DFT results

Within HSE06 ΔSCF on r2SCAN+rVV10 geometries, a Cl atom (bonded to Hf of the surface) of reacted SiH3Cl (split into SiH3 (on O) and Cl (on Hf)) on amorphous HfO2 with 6.7 OH per nm² (coverage 0.84 per nm²) (remark: not checked against measurements; one small patch, and a learned potential made the glass; other products may be lower) is found to have a Cl 2p3/2 binding energy shift relative to Cl bonded to Si in gas-phase SiH3Cl of -3.41 eV.
A Cl atom (bonded to 3 Co of the surface) of reacted WOCl4 (split into Cl3OW (on Co) and Cl (on Co)) on clean Co(0001) (θ = 1.19 nm⁻²) was studied in r2SCAN ΔSCF on r2SCAN+rVV10 geometries (remark: not checked against measurements; other products may be lower), where its Cl 2p3/2 binding energy shift relative to Cl bonded to W in gas-phase WOCl4 (work function of the adsorbate-free surface added) equals -2.41 eV, its Cl 2p3/2 BE shift, initial-state part (adsorbate-free surface WF added, reference: Cl bonded to W in gas-phase WOCl4) equals 0.17 eV and its Cl 2p3/2 BE shift due to final-state effects, referenced to Cl bound to W in WOCl4 vapor (WF of the adsorbate-free surface added to the BE) equals -2.58 eV.
A Cl atom (bonded to Si, and to Ti of the surface) of intact adsorbed SiMe3Cl on bare anatase TiO2(101) (coverage 0.86 per nm²) was studied in r2SCAN ΔSCF on r2SCAN+rVV10 geometries (remark: not checked against measurements; at best metastable, as a reacted form is lower), where its shift in chlorine 2p3/2 binding energy from that of chlorine bonded to silicon in trimethylchlorosilane (TMCS) vapor equals -0.15 eV, its initial-state part of the Cl 2p3/2 shift (relative to Cl bonded to Si in gaseous SiMe3Cl) equals 1.24 eV and its final-state (screening) part of the Cl 2p3/2 shift (relative to Cl bonded to Si in gaseous SiMe3Cl) equals -1.39 eV.
Within PBEsol ΔSCF on r2SCAN+rVV10 geometries, a Cl atom (bonded to Si; accepting an H bond from O; one of 2 alike) of intact adsorbed SiCl4 on AlN(0001) with three OH and one H2O per four outermost Al atoms, one on each (θ = 1.00 nm⁻²) (remark: not checked against measurements; the slab has an unscreened polarization field; the surface is metastable, as it has a lower form; partly dissociated, with a bond stretched by over 18%; a bond of the surface opens) is found to have a Cl 2p3/2 binding energy shift relative to Cl bonded to Si in gas-phase SiCl4 of -2.50 eV.
A Cl atom (in ClF; bonded to F, and to Pt of the surface) of reacted ClF3 (split into ClF (on Pt) and 2 × F (on Pt)) on clean Pt(111) (θ = 0.94 nm⁻²) was studied in RPBE ΔSCF on r2SCAN+rVV10 geometries (remark: not checked against measurements; other products may be lower), where its work-function-corrected Cl 2p3/2 binding energy shift vs. Cl with 3 bonded F neighbours in ClF3 vapour (Φ of the adsorbate-free surface added) equals -7.51 eV.
Within PBEsol ΔSCF on r2SCAN+rVV10 geometries, a Cl atom (bonded to P; one of 2 alike) of intact adsorbed PCl3 on clean Rh(111) (θ = 1.01 nm⁻²) (remark: not checked against measurements; at best metastable, as a reacted form is lower) is found to have a Cl 2p3/2 binding energy shift relative to Cl bonded to P in gas-phase PCl3 (work function of the adsorbate-free surface added) of -1.98 eV.
Within r2SCAN ΔSCF on r2SCAN+rVV10 geometries, a Cl atom (in BClHO; bonded to B; accepting an H bond from O) of the adsorbed product of the step O-BCl2* + H2O → O-BCl(OH)* + HCl (earlier: BCl3 binds at O-H and loses Cl as HCl) on amorphous InGaZnO4 surface with OH at an areal density of 6.9 nm⁻² (θ = 0.86 nm⁻²) (remark: not checked against measurements; one small patch, and a learned potential made the glass; the surface is metastable, as it has a lower form; the product may have lower forms) is found to have a Cl 2p3/2 binding energy shift relative to Cl bonded to B in gas-phase BCl3 of -2.58 eV, an initial-state contribution to the chlorine 2p3/2 chemical shift from chlorine bonded to boron in BCl3 vapour of -1.46 eV and a Cl 2p3/2 BE shift due to final-state effects, referenced to Cl bound to B in BCl3 vapor of -1.12 eV.
A Cl atom (bonded to Al, and to Ga of the surface; one of 2 alike) of intact adsorbed AlCl3 on bare GaN(10-10) surface (θ = 1.01 nm⁻²) was studied in r2SCAN ΔSCF on r2SCAN+rVV10 geometries (remark: not checked against measurements; at best metastable, as a reacted form is lower), where its Cl 2p3/2 binding energy shift relative to Cl bonded to Al in gas-phase AlCl3 equals -2.40 eV, its initial-state contribution to the chlorine 2p3/2 chemical shift from chlorine bonded to aluminum in AlCl3 vapour equals -0.42 eV and its Cl 2p3/2 BE shift due to final-state effects, referenced to Cl bound to Al in AlCl3 vapor equals -1.98 eV.
Within PBEsol ΔSCF on r2SCAN+rVV10 geometries, a Cl atom (in AlCl2; bonded to Al) of the adsorbed product of the step O-H* + AlCl3 → O-AlCl2* + HCl on hydroxylated monoclinic ZrO2(001), with 7.5 bridging OH per nm² (coverage 0.93 per nm²) (remark: not checked against measurements; the product may have lower forms) is found to have a Cl 2p3/2 binding energy shift relative to Cl bonded to Al in gas-phase AlCl3 of -3.02 eV.
Within PBEsol ΔSCF on r2SCAN+rVV10 geometries, a Cl atom (bonded to Al, and to Si of the surface) of intact adsorbed AlMe2Cl on (100)-oriented Si0.5Ge0.5 with a bare surface (tilted dimers, p(2×2) superstructure) (θ = 0.82 nm⁻²) (remark: not checked against measurements; one random arrangement of the alloy; at best metastable, as a reacted form is lower) is found to have a ΔBE Cl 2p3/2 vs. gaseous AlMe2Cl reference (Cl bonded to Al) of -0.98 eV.
A Cl atom (in BCl2; bonded to B, and to Al of the surface) of reacted BCl3 (split into BCl2 (on Al and O) and Cl (on Al)) on clean a-Al2O3 slab (θ = 0.90 nm⁻²) was studied in HSE06 ΔSCF on r2SCAN+rVV10 geometries (remark: not checked against measurements; one small patch, and a learned potential made the glass; other products may be lower), where its Cl 2p3/2 binding energy shift relative to Cl bonded to B in gas-phase BCl3 equals -1.05 eV.
Within PBEsol ΔSCF on r2SCAN+rVV10 geometries, a Cl atom (bonded to Ti, and to Ge of the surface) of intact adsorbed TiCl4 on bare Ge(100) p(2×2) surface with tilted dimers (θ = 0.78 nm⁻²) (remark: not checked against measurements) is found to have a Cl 2p3/2 binding energy shift relative to Cl bonded to Ti in gas-phase TiCl4 of -2.26 eV.